When a neutral Al atom on In's site in H-passivated InP(001) with a 2×2 reconstruction (one H on each dimer, 1.39 nm² cell) is calculated with rev-vdW-DF2//r2SCAN+rVV10 (remark: r2SCAN+rVV10 missed its lab check), the segregation energy from the tenth atomic layer to the second atomic layer (negative if favourable) is 0.13 eV, the segregation energy from the tenth atomic layer to the fourth atomic layer (negative if favourable) is -0.19 eV, the segregation energy from the tenth atomic layer to the sixth atomic layer (negative if favourable) is 0.00 eV and the segregation energy from the tenth atomic layer to the eighth atomic layer (negative if favourable) is -0.05 eV.